DFT results

Formula  Symmetry  Method  Remark  Result  measured
Be2GeSiP4  I-4  r²SCAN  -  density 2.95 g/cc; energy above the lowest-energy combination of other phases 1 meV atom⁻¹; atomization energy per atom 4.11 eV/atom  -
Zn15PtO12S4  Cm  r²SCAN  -  net magnetic moment μ 0.00 μ_B/atom  -
ErAgPb  F-43m  r²SCAN  4f levels left out  calculated electronic band gap 0.00 eV  -
AlSb  F-43m  r2SCAN+rVV10  -  density 4.23 g/cc; atomization energy per atom 3.50 eV/atom  density 4.26 g/cm³ (300 K), cohesive energy 160 kcal/mol (ZnS type, atomization enthalpy at 298 K, thermochemical cycle)
K2Pt(IO3)6  R-3  r²SCAN  -  density 5.28 g/cc; energy above the lowest-energy combination of other phases -27 meV atom⁻¹; atomization energy per atom 3.04 eV/atom  -
Y3ScO6  Ia-3  DD-RSH-CAM with spin-orbit coupling  -  calculated DD-RSH-CAM minimum direct gap minus fundamental gap 0.00 eV  -
defect chalcopyrite CdGa2Te4  I-4  QSGW with the vertex  -  Eg (QSGW with vertex corrections) 2.38 eV; minimum direct band gap from QSGW with vertex corrections 2.38 eV  -
HfVMo  Imma  r²SCAN  -  γ (most stable face and termination) 2.13 J m⁻²; work function Φ for the most stable facet and termination 3.77 eV  -
NiAs-type zirconium monotelluride  P6_3/mmc  r²SCAN  -  net magnetic moment μ 0.00 μ_B/atom  -
Mn5Ni8Sn3  R-3m  r²SCAN  -  formation energy -0.24 eV/atom  -
Mg3In2Se6  R3  r2SCAN+rVV10  -  net magnetic moment μ 0.00 μ_B/atom  -
SmScO3 (samarium scandate)  Pnma  r2SCAN+rVV10  -  formation energy -3.89 eV/atom  -
Cu2ZnSiTeSe3  Cm  r²SCAN  -  shear elastic modulus 30 GPa; elastic modulus (E) 79 GPa  -
ordered inverse spinel magnesium orthotitanate  -  HSE06  -  net magnetic moment μ 0.00 μ_B/atom  -
Ta2VC2  R-3m  r²SCAN  -  net magnetic moment μ 0.00 μ_B/atom  -
Nd3BiO6  R-3  HSE06  4f levels left out  calculated electronic band gap 3.80 eV  -